Computed values

| Crystal | System | Theory | Change in the cell's outward dipole (at the transition state, from the surface before the step) [e Å] | Hirshfeld charge of the reacting Si atom (at the transition state) [e] | Hirshfeld charge of the reacting Ge atom (at the transition state) [e] | Hirshfeld charge of the reacting Cl atom (at the transition state) [e] | Hirshfeld charge of the reacting H atom (at the transition state) [e] | Change in the cell's outward dipole (after the step, with any gaseous product gone, from the surface before the step) [e Å] |
|---|---|---|---|---|---|---|---|---|
| H-terminated Si(111) (one H per surface Si atom) | etch step (*Si)GeCl3 + HCl(g) → *SiH + GeCl4(g) (HCl breaking the last Ge-Si back bond), periodic slab with a lateral area of 1.15 nm² | r2SCAN+rVV10 | -0.09 | 0.06 | 0.36 | -0.15 | -0.01 | 0.42 |